Calculated properties

| Formula | Symmetry | System | Method | Remark | Result |
|---|---|---|---|---|---|
| 4H-SiC | P63mc | Cl on C's site next to vanadium (V, which isn't a vacancy) on Si's site, on the hexagonal site of C and the hexagonal site of Si, net spin 2 μB at charge 0 and 3 μB at charge -1, in a metastable form at charge 0 | DD-r2SCAN | the spin is unsure; depends on the cell's size | mass-weighted lattice relaxation ΔQ between the 0 and -1 charge states 1.01 amu^½ Å; max. atomic displacement, 0/-1 0.13 Å |
| the reaction MoCp(CO)2(NO)* + O* → MoCp(CO)(NO)* + CO2* on Mo(110) precovered with 11.4 O per nm² | - | 1.75 nm² cell | rev-vdW-DF2 | the layer has a lower arrangement that the search missed; the layer rearranges into a higher form than its reference, and a lower one may exist | Mo-C separation at the saddle point for the dissociating bond 2.61 Å; TS C···O distance (bond formation) 1.22 Å; modulus of the imaginary harmonic frequency of the transition structure on a rigid slab 165 cm-1; Bader charge on the adsorbate in the transition state (net) -0.80 e; zero-point energy correction to the forward activation energy 0.03 eV |
| clean rhenium (0001) surface | - | ordered monolayer of the carboxylic acid C11H5F17O2 (R-COOH → RCOO* + ½ H2, R = 1H,1H,2H,2H-perfluorodecyl), molecular coverage 3.05 nm⁻², 1 per periodic cell | BEEF-vdW on rev-vdW-DF2 geometries | not checked against measurements | energy change per molecule on reaction of the gas with the uncoated surface (negative if energy is released) -1.87 eV; substrate workfunction (WF) before SAM deposition 5.23 eV |
| gas-phase abstraction reaction between Sb(N(CH₃)₂)3 and CH₃ producing Sb(CH₃NCH₂)(N(CH₃)₂)2 plus CH₄ | - | - | r2SCAN-D4//ωB97X-D3(BJ) | the same calculation in ωB97M-V missed its lab check on activation energies | ΔH‡(298 K) relative to separated reactants on the doublet surface 14.9 kJ mol⁻¹ |
| bare Ta(110) surface | - | Xe atom (no bond to the surface) of reacted XeF2 (split into Xe (with no bond to the surface) and 2 × F (on Ta)), at a coverage of 0.81/nm² | r2SCAN ΔSCF on r2SCAN+rVV10 geometries | not checked against measurements; other products may be lower | XPS chemical shift of Xe 3d5/2 vs. Xe bonded to 2 F in XeF₂(g) (adsorbate-free surface work function added) -4.38 eV; initial-state Xe 3d5/2 binding energy shift (vs. Xe bound to 2 F in gaseous XeF₂, work function of the adsorbate-free surface added) -2.28 eV; final-state (FS) term of the Xe 3d5/2 CLS (ref. Xe bound to 2 F in XeF₂ gas, adsorbate-free surface WF added) -2.10 eV |
| HfBr* + H* ⟶ Hf* + HBr* over the Si termination of HfSi(210) (axes b < c < a) | - | - | RPBE//rev-vdW-DF2 | this method puts whole depositions too far uphill | ΔEr (each adsorbed species calculated separately) 2.35 eV |
| (0001)-oriented LaF₃ surface | - | ligand transfer F* + AlH(CH3)2 → H* + AlF(CH3)2, which hands H to a top La atom (originally bonded to 9 F), surface unit cell of 1.33 nm² | r2SCAN+rVV10 | not checked against measurements; other bonds change too | reaction energy from the separated reactants to the separated products 0.51 eV; energy of the adsorbed product state with respect to the separated reactants -1.23 eV; desorption energy of the volatile product 1.74 eV |
| α-cristobalite SiO2(101) with 4.9 single silanols per nm² | - | band of the Mo-O stretch of O bonded to Mo (one mode per cell) at the reacting site after the step O-MoOCl3* + H2S → O-MoOCl2(SH)* + HCl (earlier: MoOCl4 binds at O-H and loses Cl as HCl), 1.6 nm² cell | rev-vdW-DF2 | the product may have lower forms | avg. bond length (stretching bonds) 1.673 Å |
| C at the coincidence interface of Cu(111) with two sheets of 2H-MoS2 | - | area per solute 1.04 nm², supercell with 19:12 surface cells, rotation angle 6.6°, in-plane strains in MoS₂ of -0.2% and -0.2% | RPBE+D4 | the same calculation in r2SCAN missed its lab check; an idealized interface, with no sites tried inside the MoS2 | effect of solute on work of separation, per solute atom, Rice-Wang (positive = cohesion-enhancing, negative = embrittling), Cu-side fracture surface carrying the solute -0.11 eV |
| monoclinic zirconium(IV) oxide | P2₁/c, No. 14 | (Nb_Zr–Sr_Zr) defect complex, charge 0, spin 1/2, about C1 symmetry, nucleus: Zr with 7 O at 1.98 to 2.49 Å, 2.1 Å from the atom with the most spin | r2SCAN on HSE06 geometries | this charge is never the stable one | ⁹¹Zr quadrupole coupling constant CQ -52.4 MHz; spin density integrated over the atom's Voronoi cell -0.013 electrons |
| zinc-blende Ge₀.₅Si₀.₅ | - | point defect Hᵢ, ordered model, q = +1 | PBEsol (partly with r2SCAN force constants) + T-matrix | not checked against measurements; the real, disordered material conducts heat much less well; rough, as an atom is too loosely held to be harmonic | lowest phonon scattering resonance frequency (sharp or broad) from phase-shift analysis 1.9 THz |
| interstitial oxygen in amorphous indium gallium zinc oxide (In:Ga:Zn = 5:1:6) | - | at a site where it rests at charge 0 as a peroxide ion, with O bonded to Ga at 1.88 Å, In at 2.37 Å, and O bonded to Zn at 2.01 Å, Zn at 2.12 Å, In at 2.36 Å | HISS | a learned potential made the glass; not checked against measurements, and a related check on crystals missed; a single hole may be bound too weakly; one site in one model; includes a lasting rearrangement of the glass | (-/0) acceptor level below the conduction band 1.34 eV; (-/0) acceptor level above the valence band 1.69 eV |